DFT results

With ωB97M-V//ωB97X-D3(BJ), we obtain for the vapor-phase oxidative addition (OA) step RhCl(PF3) + SiH2Cl2 → Rh(SiH2Cl)Cl2(PF3) (remark: this method missed its lab check on transition metals' reaction enthalpies) a Gibbs energy of reaction at 200 °C and 1 bar of -2.3 kJ/mol, a Gibbs energy of reaction at 300 °C and 1 bar of 16.9 kJ/mol and a Gibbs energy of reaction at 400 °C and 1 bar of 36.0 kJ/mol.